formula; case; functional; remark; result
amorphous SiO2 film on a β-Ga2O3(010) substrate; mean line of the regular O atoms inside the amorphous SiO2 in a stack; PBEsol on HSE06 geometries; one small model of the interface; RMS deviation of per-atom initial-state O 1s shifts from their mean 0.16 eV
metal-insulator-metal stack of monoclinic (001) HfO2 with (111) TiN electrodes; mean line of the regular O atoms 3 to 5.5 Å from the metal in the monoclinic HfO2(001) in a stack; PBEsol on r²SCAN geometries; one small model of the interface; RMS deviation of per-atom initial-state O 1s shifts from their mean 0.31 eV
amorphous Al2O3 on β-Ga2O3(-201); mean line of the regular O atoms inside the β-Ga2O3 in a stack; PBEsol on HSE06 geometries; "one small model of the interface; the glass has partly ordered"; RMS deviation of per-atom initial-state O 1s shifts from their mean 0.21 eV
HfO2/SiO2/Si(001) structure with nitridation of the SiO2 layer; mean line of the regular O atoms inside the amorphous SiO2 on the channel's upper face in a stack; PBEsol on HSE06 geometries; one small model of the interface; RMS deviation of per-atom initial-state O 1s shifts from their mean 0.22 eV
amorphous HfO2 on amorphous InGa3Zn2O8; mean line of the regular O atoms inside the amorphous HfO2 in a stack; PBEsol on HSE06 geometries; one small model of the interface; RMS deviation of per-atom initial-state O 1s shifts from their mean 0.21 eV
amorphous HfO2 MIM capacitor with W(110) electrodes; mean line of the regular O atoms 3 to 5.5 Å from the metal in the amorphous HfO2 in a stack; PBEsol on r²SCAN geometries; "one small model of the interface; the stack has a lower, rebuilt form"; RMS deviation of per-atom initial-state O 1s shifts from their mean 0.29 eV
amorphous Al2O3 on SnO(001); mean line of the regular O atoms inside the SnO in a stack; PBEsol on HSE06+D3(BJ) geometries; one small model of the interface; RMS deviation of per-atom initial-state O 1s shifts from their mean 0.02 eV
Hf0.5Zr0.5O2/SiO2/(001) Si heterostructure; mean line of the regular O atoms inside the amorphous Hf0.5Zr0.5O2 in a stack; PBEsol on HSE06 geometries; one small model of the interface; RMS deviation of per-atom initial-state O 1s shifts from their mean 0.22 eV
amorphous SiO2 on rutile SnO2(101); mean line of the regular O atoms inside the rutile SnO2 in a stack; PBEsol on HSE06 geometries; one small model of the interface; RMS deviation of per-atom initial-state O 1s shifts from their mean 0.21 eV
InGaZnO4 (amorphous, low density, 5.53 g/cm³); 96 O atoms, defect-free, quenched sample 2; r2SCAN; "not checked against measurements; a learned potential made the glass"; "one-sigma scatter of initial-state 1s BE shifts among O atoms 0.35 eV; most negative deviation of the initial-state oxygen 1s binding energy from its mean -0.81 eV; largest positive deviation of the initial-state O 1s core-electron binding energy (CEBE) from its mean over the atoms 0.80 eV"
amorphous In-Ga-Zn oxide (In:Ga:Zn = 2:2:1); 98 O atoms, defect-free, quenched sample 8; r2SCAN; "not checked against measurements; a learned potential made the glass"; "one-sigma scatter of initial-state 1s BE shifts among O atoms 0.38 eV; most negative deviation of the initial-state oxygen 1s binding energy from its mean -0.98 eV; largest positive deviation of the initial-state O 1s core-electron binding energy (CEBE) from its mean over the atoms 0.91 eV"
amorphous In-Ga-Zn-O (In:Ga:Zn = 10:1:1); 105 O atoms, defect-free, quenched sample 2; r2SCAN; "not checked against measurements; a learned potential made the glass"; "one-sigma scatter of initial-state 1s BE shifts among O atoms 0.34 eV; most negative deviation of the initial-state oxygen 1s binding energy from its mean -0.85 eV; largest positive deviation of the initial-state O 1s core-electron binding energy (CEBE) from its mean over the atoms 1.03 eV"
HfO2/SiO2 on Si0.75Ge0.25(001) strained to Si; mean line of the regular O atoms inside the amorphous SiO2 on the channel's lower face in a stack; PBEsol on HSE06 geometries; "one small model of the interface; the alloy is an ordered stand-in"; RMS deviation of per-atom initial-state O 1s shifts from their mean 0.33 eV
amorphous In-Ga-Zn-O (In:Ga:Zn = 3:1:2); 96 O atoms, defect-free, quenched sample 5; r2SCAN; "not checked against measurements; a learned potential made the glass"; "one-sigma scatter of initial-state 1s BE shifts among O atoms 0.31 eV; most negative deviation of the initial-state oxygen 1s binding energy from its mean -0.71 eV; largest positive deviation of the initial-state O 1s core-electron binding energy (CEBE) from its mean over the atoms 0.76 eV"
Hf0.5Zr0.5O2 (orthorhombic, (100) orientation) on Al2O3 (amorphous); mean line of the regular O atoms inside the orthorhombic Hf0.5Zr0.5O2 in a stack; PBEsol on HSE06 geometries; "one small model of the interface; the alloy is an ordered stand-in"; RMS deviation of per-atom initial-state O 1s shifts from their mean 0.18 eV
Al2O3 on 4H-SiC(0001); mean line of the regular O atoms inside the amorphous Al2O3 in a stack; PBEsol on HSE06 geometries; one small model of the interface; RMS deviation of per-atom initial-state O 1s shifts from their mean 0.49 eV